Computed values

Within r2SCAN meta-GGA, a sheet of WSeTe (+2.4% biaxial strain in its plane) (remark: doubtful) is found to have a VBM depth below vacuum of 5.5 eV.

A freestanding sheet of BN was studied in DFT (PBE), where its VBM depth below vacuum equals 5.9 eV.

Within DFT-LDA, a sheet of ZrSSe (remark: doubtful) is found to have a VBM depth below vacuum of 5.9 eV.

A freestanding sheet of GeS (ε_biax = +1.5% in plane) was studied in PBE+D3(BJ), where its VBM depth below vacuum equals 5.0 eV.

Within PBE+D3(BJ), a freestanding sheet of BP is found to have a VBM depth below vacuum of 5.1 eV.

A freestanding sheet of Bi2OTe2 was studied in PBE+D3(BJ), where its VBM depth below vacuum equals 5.0 eV.

A sheet of GaS was studied in DFT (PBE), where its VBM depth below vacuum equals 6.3 eV.

A sheet of GeSnS2Se2 (-1.2% uniaxial strain along a shortest lattice vector) was studied in r2SCAN meta-GGA, where its VBM depth below vacuum equals 6.1 eV.

Within DFT (PBE), a freestanding sheet of lead oxide PbO (uniaxially strained in-plane by +3%, normal to a shortest lattice vector) is found to have a VBM depth below vacuum of 4.5 eV.

Within SCAN, a freestanding sheet of tungsten telluride WTe2 is found to have a VBM depth below vacuum of 4.8 eV.

Within HSEsol, a freestanding sheet of Cu2S2Se2W (ε_biax = +0.8% in plane) (remark: doubtful: the step to a band edge, which was taken from another method's bands, may not hold here) is found to have a VBM depth below vacuum of 6.3 eV.

Within revPBE+D3(BJ), a sheet of Bi5SbSeTe8 (+1% biaxial strain in its plane) is found to have a VBM depth below vacuum of 5.3 eV.

Within DFT (PBE), a freestanding sheet of bismuth scandium sulfide BiScS3 is found to have a VBM depth below vacuum of 6.5 eV.

Within DFT (PBEsol), a freestanding sheet of SSb2SeTe (remark: doubtful) is found to have a VBM depth below vacuum of 5.8 eV.

A freestanding sheet of OS2Sb2 (uniaxially strained in-plane by +1.2%, normal to a shortest lattice vector) was studied in DFT-LDA, where its VBM depth below vacuum equals 5.6 eV.

Within WC, a freestanding sheet of BiSbTe3 (ε_biax = +3% in plane) is found to have a VBM depth below vacuum of 5.2 eV.